Calculations on interstitial Ti in monoclinic HfO2 (P21/c) (charge -1, spin 1/2, about C1 symmetry, nucleus: O with 4 Hf at 2.12 to 2.24 Å, 4.53 Å from the atom with the most spin) with r2SCAN on HSE06 geometries yield a net spin on the atom (in its Voronoi cell) of 0.011 electrons.
With r2SCAN on HSE06 geometries, we obtain for a fluorine atom occupying a carbon lattice site paired with a missing carbon atom in 4H-SiC (4H polytype, charge +2, spin 1/2, on the quasi-cubic site of C and the quasi-cubic site of C, about C1 symmetry, nucleus: C with 4 Si at 1.87 to 1.89 Å, 1.87 Å from the atom with the most spin) a net spin on the atom (in its Voronoi cell) of 0.055 electrons.
Calculations on scandium in an interstitial position in c-Si (charge +2, spin 1/2, about C3v symmetry, nucleus: Si with 4 Si at 2.33 to 2.48 Å and 1 Sc at 2.49 Å, 2.49 Å from the atom with the most spin) with HSE06 yield a net spin on the atom (in its Voronoi cell) of 0.024 electrons, a net s spin on the atom (in its PAW sphere) of 0.006 electrons, a net p spin on the atom (in its PAW sphere) of -0.005 electrons and a net d spin on the atom (in its PAW sphere) of 0.008 electrons.
With r2SCAN on HSE06 geometries, we obtain for a nitrogen-on-oxygen antisite defect paired with a missing oxygen atom in Si2N2O (Cmc21) (charge +2, spin 1/2, about Cs symmetry, nucleus: Si with 4 N at 1.68 to 1.75 Å, 1.68 Å from the atom with the most spin, mean of 2 alike) a net spin on the atom (in its Voronoi cell) of -0.004 electrons.
With HSE06, we obtain for a fluorine atom occupying an oxygen lattice site paired with a missing oxygen atom in low quartz (SiO2) (charge 0, spin 1/2, about C1 symmetry, nucleus: Si with 3 O at 1.62 to 1.63 Å and 1 Si at 2.40 Å, 2.4 Å from the atom with the most spin) a net spin on the atom (in its Voronoi cell) of 0.109 electrons, a net s spin on the atom (in its PAW sphere) of 0.026 electrons, a net p spin on the atom (in its PAW sphere) of 0.030 electrons and a net d spin on the atom (in its PAW sphere) of 0.005 electrons.
Calculations on a missing germanium atom paired with fluorine in an interstitial position in zinc-blende SiGe (F-43m) (an ordered alloy, charge -1, spin 1, about Cs symmetry, nucleus: F with 1 Si at 1.63 Å, part of the defect, 2.84 Å from the atom with the most spin) with PBEsol on HSE06 geometries yield a net spin on the atom (in its Voronoi cell) of 0.038 electrons.
Calculations on a carbon atom occupying a nitrogen lattice site in wurtzite AlN (charge +1, spin 1, about C1 symmetry, nucleus: C with 4 Al at 1.97 to 2.15 Å, part of the defect and with the most spin) with r2SCAN on HSE06 geometries yield a net spin on the atom (in its Voronoi cell) of 1.189 electrons.
With HSE06, we obtain for a manganese atom occupying a silicon lattice site in β-Si3N4 (P63/m) (charge -2, spin 5/2, about Cs symmetry, nucleus: Si with 4 N at 1.64 to 1.75 Å, 3.1 Å from the atom with the most spin) a net spin on the atom (in its Voronoi cell) of 0.013 electrons, a net s spin on the atom (in its PAW sphere) of 0.001 electrons, a net p spin on the atom (in its PAW sphere) of 0.004 electrons and a net d spin on the atom (in its PAW sphere) of 0.004 electrons.
Calculations on a vacancy of O next to a vacancy of O in monoclinic ZrO2 (P21/c) (charge +1, spin 1/2, on the O site with 4 Zr at a mean 2.21 Å and the O site with 3 Zr at a mean 2.09 Å, about C1 symmetry, nucleus: Zr with 5 O at 2.03 to 2.23 Å, 3.47 Å from the atom with the most spin) with HSE06 yield a net spin on the atom (in its Voronoi cell) of 0.213 electrons, a net s spin on the atom (in its PAW sphere) of 0.013 electrons, a net p spin on the atom (in its PAW sphere) of 0.005 electrons, a net d spin on the atom (in its PAW sphere) of 0.085 electrons and a net f spin on the atom (in its PAW sphere) of 0.001 electrons.
Calculations on a silver atom occupying a zinc lattice site in zincite (ZnO) (charge +1, spin 1, about Cs symmetry, nucleus: Ag with 4 O at 2.08 to 2.13 Å, part of the defect and with the most spin) with r2SCAN on HSE06 geometries yield a net spin on the atom (in its Voronoi cell) of 0.535 electrons.
Calculations on a fluorine atom occupying an oxygen lattice site in hexagonal La2O3 (charge 0, spin 1/2, on the O site with 6 La at a mean 2.73 Å, about C3v symmetry, nucleus: O with 4 La at 2.33 to 2.46 Å, 2.46 Å from the atom with the most spin, mean of 3 alike) with r2SCAN on HSE06 geometries (remark: this charge is never the stable one; the defect's images may have set the spin's place) yield a net spin on the atom (in its Voronoi cell) of 0.060 electrons.
Calculations on a hafnium atom occupying an indium lattice site paired with a missing zinc atom in ZnGaInO4 (P2/m) (Ga and Zn ordered in rows, charge 0, spin 1/2, on the In site with 6 O at a mean 2.19 Å, about C1 symmetry, nucleus: Ga with 4 O at 1.84 to 1.88 Å, 2.42 Å from the atom with the most spin) with r2SCAN on HSE06 geometries (remark: this charge is never the stable one) yield a net spin on the atom (in its Voronoi cell) of -0.006 electrons.
With DD-PBE0 on HSE06 geometries, we obtain for a vacancy of P in zinc-blende GaP (F-43m) (charge 0, spin 1/2, about Cs symmetry, nucleus: P with 4 Ga at 2.35 to 2.38 Å, 4.57 Å from the atom with the most spin, mean of 2 alike) (remark: this charge is never the stable one) a net spin on the atom (in its Voronoi cell) of 0.039 electrons.
Calculations on N on O's site in cubic Y2O3 (Ia-3) (charge +2, spin 1/2, about C1 symmetry, nucleus: Y with 6 O at 2.16 to 2.56 Å, 3.43 Å from the atom with the most spin, mean of 2 alike) with DD-PBE0 on HSE06 geometries yield a net spin on the atom (in its Voronoi cell) of 0.004 electrons.
With PBEsol on HSE06 geometries, we obtain for a vacancy of Si in HfSiO4 (I41/amd) (charge -3, spin 1/2, about Cs symmetry, nucleus: Si with 4 O at 1.62 to 1.63 Å, 3.73 Å from the atom with the most spin) (remark: this charge is never the stable one) a net spin on the atom (in its Voronoi cell) of 0.011 electrons.
With r2SCAN on HSE06 geometries, we obtain for a vacancy of Ge next to a vacancy of Ge in diamond-cubic Ge (Fd-3m) (at the measured lattice, charge -2, spin 1, about C2h symmetry, nucleus: Ge with 3 Ge at 2.49 to 2.51 Å, 3.35 Å from the atom with the most spin, mean of 2 alike) (remark: the ground state is unsure; probably depends on the cell's size) a net spin on the atom (in its Voronoi cell) of 0.088 electrons.
Calculations on a missing oxygen atom in rutile TiO2 (P42/mnm) (charge +1, spin 1/2, about Cs symmetry, nucleus: Ti with 6 O at 1.87 to 2.02 Å, 2.82 Å from the atom with the most spin) with HSE06 (remark: the defect's images may have set the spin's place; its structure isn't quite that of the measured centre) yield a net spin on the atom (in its Voronoi cell) of 0.097 electrons, a net s spin on the atom (in its PAW sphere) of 0.001 electrons, a net p spin on the atom (in its PAW sphere) of 0.001 electrons and a net d spin on the atom (in its PAW sphere) of 0.097 electrons.
With DD-PBE0 on HSE06 geometries, we obtain for a missing silicon atom in zircon (ZrSiO4) (charge -1, spin 1/2, about C1 symmetry, nucleus: Si with 4 O at 1.62 to 1.63 Å, 2.94 Å from the atom with the most spin) (remark: the state is in doubt) a net spin on the atom (in its Voronoi cell) of 0.000 electrons.